{"compound": "tetragonal La₃RuZn₂", "space_group": "P4/mmm", "method": "MACE-MPA-0 (machine-learned potential)", "softest optical mode frequency at q = 0 (negative if unstable) [cm⁻¹]": 24.23}
{"compound": "tetragonal Mg₂HfZrPt₄", "space_group": "P4/mmm", "method": "PBEsol", "softest optical mode frequency at q = 0 (negative if unstable) [cm⁻¹]": 47.49}
{"compound": "orthorhombic In₃Ga₂P₅", "space_group": "Imm2", "method": "r2SCAN", "softest optical mode frequency at q = 0 (negative if unstable) [cm⁻¹]": 62.25, "directionally averaged lattice thermal conductivity κL at 300 K [W/(m K)]": 38.19, "average κL at 300 K (isotopically pure) [W/(m K)]": 39.04}
{"compound": "orthorhombic Hf₆Nb₂MoIn₃", "space_group": "Cmmm", "method": "PBEsol", "softest optical mode frequency at q = 0 (negative if unstable) [cm⁻¹]": 58.63}
{"compound": "monoclinic YLuTa₂O₈", "space_group": "C2", "method": "PBEsol", "softest optical mode frequency at q = 0 (negative if unstable) [cm⁻¹]": 107.5, "⟨ε∞⟩": 4.760, "zero-frequency electronic refractive index (directional average)": 2.182}
{"compound": "CsRbTe", "space_group": "P4/nmm", "system": "-1.5% biaxial strain in the (001) plane", "method": "r2SCAN", "softest optical mode frequency at q = 0 (negative if unstable) [cm⁻¹]": 40.98, "⟨ε∞⟩": 3.276, "zero-frequency electronic refractive index (directional average)": 1.810, "extraordinary minus ordinary refractive index": 0.009}
{"compound": "monoclinic Pb₆SSe₅", "space_group": "C2/m", "system": "(100) biaxial strain, ε = +1%", "method": "PBEsol", "softest optical mode frequency at q = 0 (negative if unstable) [cm⁻¹]": 35.32}
{"compound": "hexagonal BaMg₃Te₄", "space_group": "P6₃/mmc", "method": "SevenNet-0 (machine-learned potential)", "softest optical mode frequency at q = 0 (negative if unstable) [cm⁻¹]": 21.38}
{"compound": "TaAu", "space_group": "Cmcm", "system": "on the lattice of TaPt", "method": "HSE12s", "softest optical mode frequency at q = 0 (negative if unstable) [cm⁻¹]": 60.26}
{"compound": "cubic ZrAgNi₄", "space_group": "F4̄3m", "method": "HSE06", "softest optical mode frequency at q = 0 (negative if unstable) [cm⁻¹]": 136.6}
{"compound": "Rh2CuPb", "space_group": "Fm-3m", "method": "PBEsol", "softest optical mode frequency at q = 0 (negative if unstable) [cm⁻¹]": 149.0}
{"compound": "rhombohedral SrAlGaB₂O₇", "space_group": "R3", "system": "(0001) biaxial strain, ε = -3%", "method": "MACE-MPA-0 (machine-learned potential)", "softest optical mode frequency at q = 0 (negative if unstable) [cm⁻¹]": -34.08}
{"compound": "tetragonal MoPt₂Al", "space_group": "P4/mmm", "method": "EAM (force field)", "softest optical mode frequency at q = 0 (negative if unstable) [cm⁻¹]": 66.40}
{"compound": "TiCr2", "space_group": "Fd-3m", "system": "-0.5% uniaxial strain along [111]", "method": "PET-OMat-S (machine-learned potential)", "softest optical mode frequency at q = 0 (negative if unstable) [cm⁻¹]": 230.0}
{"compound": "trigonal InGa₃AsSb₃", "space_group": "P3m1", "method": "PET-MAD-S 1.6 (machine-learned potential)", "softest optical mode frequency at q = 0 (negative if unstable) [cm⁻¹]": 32.19}
{"compound": "tetragonal BaAl₂S₄", "space_group": "I422", "method": "HISS", "softest optical mode frequency at q = 0 (negative if unstable) [cm⁻¹]": 49.57}
{"compound": "tetragonal TiCd₂Sn", "space_group": "P4/mmm", "method": "PET-OMAD-S (machine-learned potential)", "softest optical mode frequency at q = 0 (negative if unstable) [cm⁻¹]": 87.69}
{"compound": "TiPd2", "space_group": "I4/mmm", "system": "+3% uniaxial strain along [100], other dimensions held", "method": "r2SCAN", "softest optical mode frequency at q = 0 (negative if unstable) [cm⁻¹]": 124.9}
{"compound": "tetragonal HfZrAg₂Cu₂Al₂", "space_group": "P4̄m2", "method": "PBEsol", "softest optical mode frequency at q = 0 (negative if unstable) [cm⁻¹]": 41.90, "ρph(300 K) in the ab plane [μΩ-cm]": 24.00, "phonon resistivity ρph parallel to c at T = 300 K [μΩ-cm]": 25.05, "e-ph coupling constant": 0.483, "electron mean free path (EMFP) at 300 K [nm]": 5.450}
{"compound": "tetragonal TaZnGaGe", "space_group": "I4̄m2", "method": "HISS", "softest optical mode frequency at q = 0 (negative if unstable) [cm⁻¹]": 67.59}
{"compound": "tetragonal Fe₂CoNiPd₄P₄", "space_group": "I4̄2m", "method": "PBEsol", "softest optical mode frequency at q = 0 (negative if unstable) [cm⁻¹]": 66.51}
{"compound": "tetragonal Cu₃WAs₂", "space_group": "P4̄m2", "system": "lattice fixed to that of CrCu₃As₂", "method": "r2SCAN", "softest optical mode frequency at q = 0 (negative if unstable) [cm⁻¹]": 65.12}
{"compound": "orthorhombic SrScAgTe₃", "space_group": "Cmcm", "method": "PBEsol", "softest optical mode frequency at q = 0 (negative if unstable) [cm⁻¹]": 38.68}
{"compound": "tetragonal CaAuZn₂Si", "space_group": "I4mm", "system": "uniaxial strain ε = -2.4% along [100]", "method": "r2SCAN", "softest optical mode frequency at q = 0 (negative if unstable) [cm⁻¹]": 89.04}
{"compound": "monoclinic Mg₂NiN₂", "space_group": "C2/m", "system": "(001) biaxial strain, ε = +3%", "method": "r2SCAN", "softest optical mode frequency at q = 0 (negative if unstable) [cm⁻¹]": 138.4}
{"compound": "tetragonal LaCuP₂", "space_group": "I4̄m2", "method": "LDA", "softest optical mode frequency at q = 0 (negative if unstable) [cm⁻¹]": 98.45}
{"compound": "monoclinic Cd₈S₆TeSe", "space_group": "Pm", "system": "lattice fixed to that of Hg₈S₆TeSe", "method": "PBEsol", "softest optical mode frequency at q = 0 (negative if unstable) [cm⁻¹]": 37.34}
{"compound": "orthorhombic Ca₂CdZnTe₂Se₂", "space_group": "Pmm2", "method": "MACE-MPA-0+D3(BJ) (machine-learned potential)", "softest optical mode frequency at q = 0 (negative if unstable) [cm⁻¹]": 17.67}
{"compound": "Mg2Zn3S3Te2", "space_group": "R3m", "system": "+1% uniaxial strain along [1-100]", "method": "r2SCAN", "softest optical mode frequency at q = 0 (negative if unstable) [cm⁻¹]": 29.59}
{"compound": "AuBiS2", "space_group": "R-3m", "system": "+1.5% biaxial strain in the (0001) plane, other dimensions held", "method": "r2SCAN", "softest optical mode frequency at q = 0 (negative if unstable) [cm⁻¹]": 37.24, "⟨ε∞⟩": 8.643, "zero-frequency electronic refractive index (directional average)": 2.940}
{"compound": "NbGa3", "space_group": "I4/mmm", "system": "+1.6% uniaxial strain along [001]", "method": "HSE06", "softest optical mode frequency at q = 0 (negative if unstable) [cm⁻¹]": 88.10}
{"compound": "CoNiZn2", "space_group": "P4/mmm", "method": "HISS", "softest optical mode frequency at q = 0 (negative if unstable) [cm⁻¹]": 153.6}